First-principles data

compound, space group, system, theory, remark, result
CaPtSiGe2, I4mm, "(100) surface, 17.4 Å film", PBEsol, -, work function Φ 4.17 eV
Al1 As1 Ga1 N1, "Pmn21, #31", "(100) slab, 3.5 Å thick layer", HISS, doubtful: it includes the strain energy of another functional's geometry, surface energy γ 0.60 J m-2
Hf1 Se2 Te2 Ti1, "Cm, #8", "isolated sheet, 2L", r2SCAN+D3(BJ), -, cleaving energy 0.39 J m-2
Pd3Cu, P63/mmc, "(10-10) surface, 9.3 Å film", rMS-RPBEl, -, calculated band gap E_g 0.00 eV
Pd10Au2In3Bi, Pmmm, -, r2SCAN, -, enthalpy of mixing ΔH_mix from the I4/mmm end members Pd5AuIn2 and Pd5AuBi2 -22.90 meV per atom
Ga2AlAs3, Cc, "(010) surface, 3.5 Å film", HSE06, -, calculated band gap E_g 2.78 eV
Fe1 Mg1 Pt1 Rh1, "F-43m, #216", "silver substituting for rhodium, substitution level 1/8", PBEsol+DMFT, -, largest persistent d-electron local moment in the paramagnet 2.933 μB; maximum instantaneous local moment of a d shell 3.053 μB
Ga4 Ni3 Ru1 Y2, "P-4m2, #115", "neutral gallium vacancy (site 1 of 3), 30-atom host supercell, chemical potentials taken from the elemental phases", SevenNet-0 (machine-learned potential), -, formation energy 1.05 eV
Au1 Cu1 Pd4, -, "film with its surfaces parallel to the (110) planes, about 12 Å thick, with lithium in place of the outermost gold", PBEsol, -, work function Φ 4.72 eV
Cu1 Si2 Zr1, "P4/nmm, #129", "(100) slab, 5.5 Å thick layer", rev-vdW-DF2, -, work function Φ 4.45 eV
Ba1 P2 Pt2 Y1, "P-3m1, #164", -, PBEsol, without LO-TO splitting, top zone-centre optical mode 314 1/cm
IrNi, I41/amd, -, r2SCAN+rVV10, -, electronic DOS in a window of about ±0.2 eV centered on the Fermi energy 1.067 states/eV per atom; mean carrier speed at the Fermi energy 3.525 10⁵ m/s